DFT results

| Formula | Symmetry | System | Theory | Remark | Result |
|---|---|---|---|---|---|
| gas-phase EI fragmentation of Zn(allyl) giving [allyl]⁺ + Zn + 2e⁻ | - | - | PBE0-D3(BJ)//ωB97X-D3(BJ) | not checked against measurements | 0 K thermochemical threshold energy 8.29 eV |
| pair of neutral Ne and P atoms in vacuum | - | lowest-energy state found, μ > 0 for P(δ+) polarity | scalar-relativistic r²SCAN | - | dipole moment at a separation of 0.8 Å -4.42 D; dipole moment at a separation of 0.9 Å -4.59 D; dipole moment at a separation of 1 Å -4.57 D; dipole moment at a separation of 1.1 Å -4.39 D; dipole moment at a separation of 1.2 Å -4.11 D; dipole moment at a separation of 1.3 Å -3.76 D |
| electron-attachment-induced CO loss from gas-phase Ru(C$_2$H$_4$)(CO)$_3$ giving Ru(C$_2$H$_4$)(CO)$_2$⁻ | - | - | PBE0-D3(BJ)//ωB97X-D3(BJ) | not checked against measurements | 0 K thermochemical threshold energy 0.14 eV |
| (Mg, Ta)-codoped w-AlN with Mg on 16.7% and Ta on 8.33% of cation sites | - | (0001) film, -2% biaxial strain, one Al$_{36}$Mg$_8$Ta$_4$N$_{48}$ SQS, single-domain | DFT (LDA) | the same calculation in r2SCAN+rVV10 missed its lab check | piezoelectric charge constant d$_{33}$,f of a clamped film, perpendicular to the film plane 4.54 pm/V |
| amorphous In-Ga-Zn-O (In:Ga:Zn = 3:2:1) | - | O atom (bonded to 3 In and 1 Ga; 3.80 Å from the defect) at interstitial H (charge -1; as a hydroxyl; nearest metals Ga at 2.3 Å, Zn at 2.5 Å, Ga at 2.6 Å, In at 2.8 Å and In at 2.8 Å) | DFT (r2SCAN) | not checked against measurements; a learned potential made the glass; metals trap two of the electrons, and in HSE06 such forms are almost never as stable as charge +1; includes a lasting rearrangement of the glass; without the cell's charged background, about 0.2 eV higher per unit of positive charge; with the core hole its sign may differ | initial-state ΔBE(O 1s) vs. the O mean in the defect-free film 0.22 eV; initial-state O 1s core-level binding energy shift relative to the same atom in the defect-free structure 0.15 eV |
| gaseous SiMe2(NHMe) | - | name: dimethyl(methylamido)silicon | CCSD(T)//ωB97X-D3(BJ) | not checked against measurements | IE_v 6.57 eV; adiabatic ionisation energy 5.53 eV; EA_vert 0.24 eV; adiabatic electron affinity 0.82 eV; vertical photodetachment energy of the anion 1.53 eV |
| amorphous Ta$_2$O$_5$ with 4.7 OH per 100 Å² of surface | - | reaction Ru(tmm)(CO)3 → Ru(tmm)(CO)2* + CO (Ru(tmm)(CO)3 = tricarbonyl(trimethylenemethane)ruthenium) at a full inhibitor layer of trimethoxy(propyl)silane (bound by Si(nPr)(OMe)3 + H* → SiC5H13O2* + CH4O; 1.6 per nm²), less one molecule per cell,, in-plane cell area 1.27 nm², pressure of the gas 10 Pa | transition-state theory on optB88-vdW//r²SCAN+rVV10 | not checked against measurements; an unconfirmed saddle; one patch of a glass that a learned potential made; the slab has a lower form; with estimated vibrations | common logarithm of the forward reaction rate coefficient (per second, from the adsorbed state) at 250 °C -1.6 |
| a-InZnO (In:Zn = 5:1) | - | O atom (bonded to 3 In and 1 Zn; 3.14 Å from the defect) at an O vacancy (charge +2; the missing O was bonded to 4 In and 1 Zn; nearest metals Zn at 2.2 Å, In at 2.5 Å, In at 2.6 Å, In at 2.7 Å and In at 2.8 Å) | LAK on r²SCAN geometries | such values missed their lab check; a learned potential made the glass | electric quadrupole coupling constant C_Q of the O-17 nucleus 2.77 MHz |
| the gas-phase dissociative electron attachment e⁻ + HONO → NO⁻ + OH | - | parent molecule: nitrous acid | ωB97M-V//ωB97X-D3(BJ) | not checked against measurements | 0 K thermochemical threshold energy 1.95 eV |
| β-Si3N4(0001) with 6.0 NH2 and 6.0 NH per nm² | - | gain peak (mostly the bend of NH bonded to two Si; the higher in wavenumber of 2 such) in the infrared difference spectrum (after less before, reacting groups only, field normal to the surface, 20 cm-1 line width) of the step N-H* + SiMe2(NMe2)2 → N-SiMe(NMe2)2* + CH4, 1.5 nm² cell | r²SCAN+rVV10 | not checked against measurements; the product may have lower forms | per-cell gain in infrared absorption intensity, given as that of one equally tall line 47 km/mol |
| three-pulse thermal ALD process for MoSi$_2$ with Mo(C$_6$H$_6$)$_2$ first, Si$_2$Cl$_6$ second and H$_2$ third on Si-terminated tetragonal MoSi$_2$(112) | - | doses: 10 Pa for 2 s then 100 Pa for 10 s then 100 Pa for 10 s, with 5 s purges | a mean-field microkinetic model on rev-vdW-DF2 (worse than guessing on published processes) | this model missed its lab check; the model has no sink for the precursor's carbon, so any that stays limits growth; some by-products' volatility is assumed; no growth of MoSi2, with solid SiC favoured; that may be false, as this functional puts deposition too far uphill | net Mo loading per cycle at T = 300 °C 0.0079 atoms/nm²; net Si loading per cycle at T = 300 °C 0.016 atoms/nm² |
| P21/c monoclinic phase of ZrO$_2$ with Ga dopants at 12.5% of cation sites and charge-neutralizing O vacancies at 3.12% of sites | - | epitaxially strained to the (001) plane of the polar phase at 0% biaxial strain, in its own lowest-energy orientation, single Zr$_{28}$Ga$_4$O$_{62}$ SQS | r²SCAN+rVV10 | not checked against measurements | min(a$_{pc}$, b$_{pc}$, c$_{pc}$) 5.043 Å; median of the three pseudocubic lattice parameters 5.227 Å; longest pseudocubic axis 5.262 Å |
| gaseous SbOBr3⁺ | - | doublet, cation of: tribromooxoantimony | ωB97X-D3(BJ) | - | Hirshfeld partial charge on antimony 0.66 e; Hirshfeld partial charge on oxygen -0.09 e; min. signed Hirshfeld charge on one Br atom 0.14 e; maximum Br partial atomic charge (Hirshfeld) 0.15 e; Hirshfeld spin density on Sb 0.04; Hirshfeld spin density on O 0.94 |
| amorphous In-Ga-Zn-O (In:Ga:Zn = 1:3:2) | - | O atom (neighbours Ga at 1.83 Å (which has 4 O), Ga at 1.94 Å (5 O), In at 2.17 Å (5 O); 3.33 Å from the defect) at an O vacancy (charge +1; the missing O was bonded to 2 In and 2 Zn; nearest metals In at 1.9 Å, In at 2.3 Å, Zn at 2.3 Å, Zn at 2.4 Å and Zn at 3.4 Å) | DFT (r2SCAN) | a learned potential made the glass; this form is never the stable one in HSE06 | integrated s spin density within the atom's PAW sphere 0.005 electrons; p spin population ρ$_p$ inside the atom's PAW sphere 0.042 electrons |
| gaseous ZrCl3(OSiH3) | - | - | PBE0-D3(BJ) | - | d(Zr-Cl), centre to ligand 2.335 Å; d(Zr-O), centre to ligand 1.890 Å; IAO atomic charge at the Zr centre 1.39 e; q(Zr) of the central atom from Bader analysis 2.46 e |
| tetragonal (P42/nmc) ZrO2 with Sc on 6.25% of the cation sites and compensating vacancies on 1.56% of the O sites | - | clamped to the polar phase's (111) plane at -3% biaxial strain, in its own lowest orientation, one quasi-random Zr30Sc2O63 cell | r²SCAN+rVV10 | the tetragonal cell is distorted, and is tetragonal only on average | average AIM (Bader) charge of Sc 2.12 e; average AIM (Bader) charge of Zr 2.68 e; average AIM (Bader) charge of O -1.34 e |
| amorphous Ga$_2$O$_3$ network | - | one H2O molecule, at the migration bottleneck of one glass model, centred 1.86 Å from the nearest atom before gas insertion, tightest contact 1.37 Å from guest H to host O | r²SCAN+rVV10 | not checked against measurements; a learned potential made the glass; for the intact gas, which may also react with the glass; the gas reacts beyond the saddle; one of the path's saddles is unconfirmed, so the barrier may be too low; a lower site may be missing | diffusion energy barrier ΔE$_{diff}$ (top of the easiest pathway through the glass, with the lowest-energy site as zero) 2.61 eV |
| CaNi$_2$Ge$_2$ | I4/mmm, #139 | - | DFT (r2SCAN) | not checked against measurements | ħ²ω_p² (Drude, E ∥ a) 28.8 eV²; c-axis Drude plasma energy squared 28.1 eV² |
| breakup of the free negative ion GeF$_2$Cl⁻ into GeF$_2$⁻ and Cl fragments | - | - | ωB97M-V//ωB97X-D3(BJ) | not checked against measurements | D(0 K) 4.70 eV |
| the fourth transition state in the aqueous cleavage of the Hf-O bond of Hf(OH)3-OHf(OH)3 (a cluster model of HfO2) by HF2⁻ | - | 1 further explicit water, etchant at 1 mol/L, a path on which the metal first binds the new group; at this point: Hf-O breaks | B3LYP-D4/C-PCM | - | d(Hf–O) for the bond to the leaving group 3.251 Å; imaginary frequency magnitude 89 1/cm |
| Sc4Ru7Ge6 | Im-3m | r2SCAN structure | LAK | - | mean Fermi velocity v$_F$ 2.58 ×10⁵ m/s |
| an isolated pair of neutral S and Ir atoms | - | lowest electronic state found, head-on collision, by centre-of-mass energy | scalar-relativistic MP2 | not checked against measurements; lacks spin-orbit coupling, which matters here | minimum interatomic separation R$_{min}$ in a collision at 1 eV 1.581 Å; minimum interatomic separation R$_{min}$ in a collision at 3 eV 1.536 Å; minimum interatomic separation R$_{min}$ in a collision at 10 eV 1.430 Å; minimum interatomic separation R$_{min}$ in a collision at 30 eV 1.268 Å; minimum interatomic separation R$_{min}$ in a collision at 100 eV 1.043 Å |
| RhI3 adsorbed on Si-terminated MnP-type RhSi(011) (axes b < a < c) | - | - | r²SCAN+rVV10//rev-vdW-DF2 | the same calculation in rev-vdW-DF2 missed its lab check | energy of adsorption (negative = exothermic) -5.46 eV; formation energy referenced to solid Rh and gas-phase HI and H$_2$ -4.33 eV |
| breakup of the free negative ion NiHCl⁻ into NiCl⁻ and H fragments | - | - | ωB97M-V//ωB97X-D3(BJ) | not checked against measurements; a ground state's spin is unsure | D(0 K) 3.52 eV |